| Formula | Symmetry | System | Functional | Fractional contribution of the defect's nitrogen atom to the kinetic energy of the mode | Angle of the mode eigenvector to the crystallographic c axis at the defect's nitrogen atom [deg] |
|---|---|---|---|---|---|
| tungstenite (tungsten(IV) sulfide) | P63/mmc | complex formed by a substitutional N impurity at the S site and a substitutional Ta impurity at the W site (NS–TaW), 2H polytype, at the measured lattice, charge -1, Cs symmetry, local vibrational mode: the 3rd highest of 4 | DFT-r2SCAN | 0.96 | 89 |